Simulation summary

According to transition-state theory on HSE06-D3(BJ)//r²SCAN+rVV10, the etch step (*O)3Si(SH) + H2O(g) → (*O)2Si(OH)(SH) + *OH (H2O breaking the Si-O back bond) on α-cristobalite SiO$_{2}$(101) at a single-silanol coverage of 4.9 groups/nm² (1.63 nm² surface cell) (remark: r2SCAN+rVV10 missed its lab check on barriers) has a log10 of the reaction rate per free site in s⁻¹ from the gas phase at 1 Torr and 25 °C of -20.4, a log10 of the reaction rate per free site in s⁻¹ from the gas phase at 1 Torr and 250 °C of -11.0, a log10 of the reaction rate per free site in s⁻¹ from the gas phase at 1 Torr and 600 °C of -5.9, a log10(k/s⁻¹) for barrier crossing from the adsorbed state at 25 °C of -18.7, a log10(k/s⁻¹) for barrier crossing from the adsorbed state at 250 °C of -5.8 and a log10(k/s⁻¹) for barrier crossing from the adsorbed state at 600 °C of 1.0.

According to r²SCAN-D4/SMD//B3LYP-D4 with no outer waters, the aqueous conversion of [CuO(H2O)4]⁺ (square pyramidal, triplet) to [Cu(OH)2(H2O)2]⁺ (square planar, singlet) (balanced by liquid water) (remark: not checked against measurements) has a ΔG°(25 °C) of -30.8 kJ/mol.